Simulation summary

hybrid DFT (HSE06) predicts that a scandium–silicon defect pair (Sc$_{\mathrm{Al}}$–Si$_{\mathrm{Al}}$) in w-aluminum nitride (charge 0, spin 1/2, about C1 symmetry, nucleus: Al with 4 N at 1.86 to 1.91 Å, 5.29 Å from the atom with the most spin) (remark: the isotropic part lacks core polarization) has a ²⁷Al principal hyperfine constant A$_{ii}$ (smallest in magnitude) of 29.4 MHz, a ²⁷Al principal hyperfine constant A$_{ii}$ (middle in magnitude) of 29.7 MHz and a largest-magnitude principal value of the ²⁷Al hyperfine tensor of 34.1 MHz.
hybrid DFT (HSE06) predicts that a magnesium–zirconium defect pair (Mg$_{\mathrm{Al}}$–Zr$_{\mathrm{Al}}$) in alpha-alumina in #167 (charge +1, spin 1/2, about C1 symmetry, nucleus: Al with 6 O at 1.81 to 2.01 Å, 1.84 Å from the atom with the most spin) (remark: the isotropic part lacks core polarization) has a ²⁷Al principal hyperfine constant A$_{ii}$ (smallest in magnitude) of -26.3 MHz, a ²⁷Al principal hyperfine constant A$_{ii}$ (middle in magnitude) of -28.9 MHz and a largest-magnitude principal value of the ²⁷Al hyperfine tensor of -29.3 MHz.